orthorhombic cesium thallium arsenide (Cs2TlAs) in No. 38, (010) face, 11.2-Å-thick slab
functional: DFT (PBEsol)
surface energy: 0.2 J/m2